At the rev-vdW-DF2 level, the band of the antisymmetric N-C stretch of CH3 bonded to N (mixed with the rock of CH3 bonded to N; 3 modes per cell) at the reacting site after the step O-H* + Hf(NMe2)4 → O-Hf(NMe2)3* + HNMe2 on 4H-SiC(0001):OH (1 OH per top Si) (1.0 nm² cell) (remark: not checked against measurements; an idealized termination; the product may have lower forms) shows an infrared intensity (per cell, field normal to the surface) of 18 km/mol.

According to PBEsol on r2SCAN+rVV10 geometries, a freestanding (011)-oriented ZrO2 thin film 8 cation layers thick, cut from the ferroelectric orthorhombic Pca2_1 phase (polar axis c, with 3 HCl taken up on each face per 38 Å² cell) (remark: not checked against measurements; it may have no barrier to the lower form; sensitive to the arrangement of H; only metastable) has a vacuum level at the polarization's positive face minus that at its negative face of -0.30 eV.

At the transition-state theory on r2SCAN+rVV10 level, an isolated W adatom at a close-packed step edge of Pt(100) (remark: this method missed its lab check on barriers; the adatom is metastable, as it's lower once it enters or rearranges the surface; the prefactor is assumed, and may be tenfold off) shows a rate per path of hopping along the step's foot (25 °C) of 2.1e-08 s⁻¹, a rate per path of hopping along the step's foot (100 °C) of 0.00024 s⁻¹, a rate per path of hopping along the step's foot (250 °C) of 10 s⁻¹ and a rate per path of hopping along the step's foot (400 °C) of 3800 s⁻¹.

According to r2SCAN on HSE06 geometries, a Si–Ti defect pair (Si_Hf–Ti_Hf) in HfO4Si [No. 141] (charge +1, spin 1/2, about C1 symmetry, nucleus: O with 1 Si at 1.64 Å and 2 Hf at 2.14 to 2.24 Å, 2.54 Å from the atom with the most spin) (remark: in a test radical the isotropic part was over 25% off the all-electron value) has an isotropic ¹⁷O hyperfine coupling a of -20.1 MHz and an axial ¹⁷O hyperfine coupling b (A∥ = a + 2b) of -17.6 MHz.

At the optB88-vdW//rev-vdW-DF2 level, cyclo[C(CH2)CHCHCHCH] on O-precovered Ir(211) (3.7 O per nm²) (1.09 nm² cell) (remark: the same calculation in rev-vdW-DF2 missed its lab check on clean surfaces) shows an adsorption energy (negative if bound) of -3.07 eV and a change in adsorption energy from the clean surface (positive if weaker) of 0.78 eV.

According to rev-vdW-DF2, an ordered monolayer of the carboxylic acid C7H5F9O2 (R-COOH → RCOO* + H*, R = 1H,1H,2H,2H-perfluorohexyl, H* on a surface anion) on TiO2 (anatase, (101) surface, no adsorbates) (2.07 molecules per nm², 2 per cell) has a number of gauche bonds in the tails of 0 per cell, a mean number of bonds to the surface of 2 per molecule and a mean bond length from the molecule's O to the surface's Ti of 2.07 Å.

At the DD-PBE0 on r2SCAN geometries level, iron interstitial in amorphous Si3N4 (charge 0, mean over cells) (remark: not checked against measurements; a learned potential made the glass; charge or spin leaves the guest in some cells; the guest binds to a flaw of the glass in some cells; an electronic state is unsure; a lower path may be missing) shows a barrier to migrate 10 Å from its lowest site of 3.04 eV.

According to r2SCAN on HSE06 geometries, Zn-site Cr in OZn (charge +1, spin 3/2, about Cs symmetry, nucleus: O with 1 Cr at 1.91 Å and 3 Zn at 1.99 to 2.04 Å, 1.91 Å from the atom with the most spin, mean of 2 alike) has a quadrupole coupling eQVzz/h of ¹⁷O of 1.13 MHz and a net spin on the atom (in its Voronoi cell) of 0.055 electrons.